DFT results

According to r2SCAN+rVV10, a free-standing (001) film of 6 cation layers cut from θ (C2/m) Al2O3 (indexed on a 11.8 × 2.9 × 5.6 Å cell, 2×1 cell, with 1 × (O replaced by 2 F) on each face per 34 Å² cell) (remark: not checked against measurements) has a surface stress σs parallel to the 5.81 Å side of the cell (+ tensile, − compressive) of 4.43 N/m, a surface stress σs perpendicular to the 5.81 Å cell vector (negative if compressive) of -0.95 N/m and a surface shear stress magnitude along the 5.81 Å cell vector of 0.07 N/m.